{"formula": "BaGe₂", "sg": "#227", "xc": "r²SCAN, from the optical spectrum", "plasma energy of the free electrons [eV]": 4.83}
{"formula": "MoNiP2", "sg": "P63/mmc", "xc": "PBEsol", "computed band gap [eV]": 0.0}
{"formula": "Al₂YbS₄", "sg": "#66", "xc": "HSE06", "computed band gap [eV]": 3.3}
{"formula": "PdKIO₆", "sg": "#149", "xc": "G₀W₀@r²SCAN (with r²SCAN's spin-orbit coupling added)", "computed least direct gap by G0W0 with spin-orbit coupling [eV]": 3.64, "computed excess of the least direct gap over the band gap by G0W0 with spin-orbit coupling [eV]": 0.02}
{"formula": "ScAlSe3", "sg": "C2/m", "xc": "r²SCAN+rVV10", "net moment [μB per atom]": 0.0}
{"formula": "KNa(NO2)2", "sg": "C2/m", "case": "compare: mixture", "xc": "RPBE", "volume in RPBE [Å³ per atom]": 18.27, "formation energy in RPBE [eV per atom]": -0.818}
{"formula": "AsSeCl", "sg": "P21/c", "xc": "r²SCAN+D4", "energy of formation [eV per atom]": -0.5}
{"formula": "WNb₂K₂O₉", "sg": "#156", "xc": "HSE06", "computed band gap [eV]": 3.5}
{"formula": "SrPd2P2", "sg": "I4/mmm", "xc": "PBEsol", "phonon-limited resistivity at 300 K along the best direction [μΩ cm]": 11.88, "ratio of the highest to the lowest resistivity by direction": 2.44, "phonon-limited resistivity at 77 K by Ziman's formula [μΩ cm]": 3.45, "rise of the phonon-limited resistivity with temperature at 300 K [% per K]": 0.36, "Drude lifetime of the electrons at 300 K [fs]": 10.1, "plasma energy in PBEsol [eV]": 4.97}
{"formula": "As₂O₃", "sg": "#7", "xc": "DD-RSH-CAM with spin-orbit coupling", "computed excess of the least direct gap over the band gap by DD-RSH-CAM [eV]": 0.23}
{"formula": "Ba₃N₂", "sg": "#167", "xc": "r²SCAN+rVV10", "net moment [μB per atom]": 0.0}
{"formula": "In₆BaGe₂", "sg": "#123", "xc": "r²SCAN", "net moment [μB per atom]": 0.0}
{"formula": "Pb₃NiY₅", "sg": "#193", "xc": "r²SCAN", "net moment [μB per atom]": 0.0}
{"formula": "Cu₂KAsS₄", "sg": "#121", "xc": "r²SCAN", "net moment [μB per atom]": 0.0}
{"formula": "Li2Ag5In", "sg": "P4/mmm", "xc": "PBEsol", "resistivity at 300 K of a square wire 8 nm wide [μΩ cm]": 13.8}
{"formula": "PbTh2O2", "sg": "I4/mmm", "xc": "r²SCAN", "net moment [μB per atom]": 0.0}